Simulation summary

compound, symmetry, case, functional, remark, result, experimental value
SnGeSSe₃, "Pm, No. 6", -, SCAN, -, computed bandgap energy 0.30 eV, -
InGaNAs, "P3m1, No. 156", "neutral Cu interstitial defect, 32-atom simulation cell, with respect to the elemental phases", PBE+D3(BJ), doubtful: it includes the strain energy of another functional's geometry, ΔEf 1.25 eV, -
Al4BAs5, Imm2, -, r²SCAN, -, computed bandgap energy 1.14 eV, -
NiAg, "P4/mmm, No. 123", -, GGA-PBEsol, -, average volume per atom 13.4 Å3/atom, -
hexagonal ZnTe, "P6₃mc, No. 186", "I substitutional on Te, sublattice concentration 1/18", GGA-PBEsol, doubtful, substitutional energy 1.01 eV, -
AlGa₅As₂Sb₄, "C222, No. 21", -, DFT-LDA, -, average volume per atom 25.9 Å3/atom, -
alpha-cristobalite-like CO₂, -, "neutral Li interstitial defect, 24-atom host supercell", GGA-PBEsol, -, total spin magnetic moment of the cell 0.999 Bohr magnetons; largest local magnetic moment (spin contribution) 0.242 Bohr magnetons, -
Ga5As4Sb, Imm2, "(100) surface, 6.1 Å film", GGA-PBEsol, -, electron affinity χ 4.81 eV, -
ThGeO4, I41/a, -, r²SCAN+D3(BJ)-ATM, -, computed minimum direct energy gap 4.913 eV, -
Ta2TiC3, C2/m, "(100) surface, 19.8 Å film", optB88-vdW, doubtful: it includes the strain energy of another functional's geometry, surface energy 1.99 J/m^2, -
CoCu₄, "C2/m, No. 12", -, MACE-MPA-0 (machine-learned potential), -, bulk elastic modulus 140 GPa, -
CrPSe₄, "C2/m, No. 12", "freestanding sheet, number of layers: 1", rev-vdW-DF2, -, largest local magnetic moment (spin contribution) 2.815 Bohr magnetons, -
ZrCuSiAs, "P4/nmm, No. 129", "(100) face, 7.3 Å thick", GGA-PBE, doubtful: it includes the strain energy of another functional's geometry, surface energy 1.57 J/m^2, -
perovskite CsCdF₃, -, "In substitutional on Cd, sublattice concentration 1/8", GGA-PBEsol, -, computed largest spacing between adjacent energy levels near the Fermi level 2.826 eV; computed energy of the lowest unoccupied state relative to the highest occupied state 0.000 eV, -
rock-salt HfC, Fm-3m, "(001) surface, 4.7 Å film", RPBE, doubtful, density of electronic states g(E) within roughly 0.2 eV on either side of the Fermi level 0.122 states/eV per atom, -
LiBi, "P4/mmm, No. 123", "(110) face, 7.1 Å thick", r²SCAN, -, mean nearest-neighbor separation 3.160 Å; slab thickness between the outermost nuclei 4.749 Å; minimum distance between any two atoms 3.149 Å, -
fcc Au, -, "(111) face, 7.2 Å thick", GGA-PBE, -, mean nearest-neighbor separation 2.952 Å; slab thickness between the outermost nuclei 4.835 Å; minimum distance between any two atoms 2.952 Å, -
BC8 Ge, -, -, PW91, -, density of electronic states g(E) within roughly 0.2 eV on either side of the Fermi level 0.190 states/eV per atom, -
ordered In₀.₅Al₀.₅Sb, "R3m, No. 160", "neutral Al-on-In antisite, 28-atom simulation cell, with respect to the elemental phases", GGA-PBE, doubtful: it includes the strain energy of another functional's geometry, ΔEf -0.35 eV, -
ordered NiGe₀.₅Si₀.₅, "P2₁, No. 4", -, DFT-LDA, -, density of electronic states g(E) within roughly 0.2 eV on either side of the Fermi level 0.355 states/eV per atom, -
Cu₃In₂AlO₆, "C2/m, No. 12", -, DFT-LDA, -, computed minimum direct energy gap 1.039 eV, -
MgZnSSe, R3m, "(11-20) surface, 6.0 Å film", HSE06@PBE, -, computed minimum direct energy gap 3.520 eV, -
SnSi3C4, P3m1, -, GGA-PBEsol, -, lattice constant a 3.202 Å; c-axis lattice parameter 10.54 Å; calculated density 4.455 g/cm3; mean nearest-neighbor separation 1.909 Å; minimum distance between any two atoms 1.848 Å, -
Li₂TaNbO₆, "R3, No. 146", -, DFT-LDA, doubtful: it includes the strain energy of another functional's geometry, mixing enthalpy with respect to R3c LiTaO₃ and R3c LiNbO₃ 2.041 meV per atom, -
TiTaCN, "R3m, No. 160", "neutral interstitial C, 28-atom simulation cell, with respect to the elemental phases", r²SCAN+SOC, doubtful: it includes the strain energy of another functional's geometry, ΔEf 5.22 eV, -
SrCdF₄, "R-3m, No. 166", -, GLLB-SC, -, computed minimum direct energy gap 8.204 eV, -
In₂AlNP₂, "P3m1, No. 156", -, PBEsol+D3(BJ), -, computed bandgap energy 0.00 eV, -
D023 HfAl₃, -, "(100) face, 7.9 Å thick", GGA-PBE, -, density of electronic states g(E) within roughly 0.2 eV on either side of the Fermi level 0.495 states/eV per atom, -
Co3Ni3P2As4, Cm, "neutral Ni-on-As antisite (site 3 of 4), 24-atom cell, from the pure elements", r²SCAN, doubtful: it includes the strain energy of another functional's geometry, ΔEf 1.60 eV, -
rock-salt KF, -, -, DFT-LDA, -, computed bandgap energy 5.87 eV, "band gap = 11.0 eV (rock-salt, approximate)"
ordered NbAs₀.₅P₀.₅, "Imm2, No. 44", -, GGA-PBEsol, -, frequency of the lowest Γ-point optical mode (negative values denote imaginary frequencies) 159.7 cm-1, -
HfZrTa₂Te₈, "P2/m, No. 10", -, PBE+D3(BJ), -, density of electronic states g(E) within roughly 0.4 eV on either side of the Fermi level 0.469 states/eV per atom, -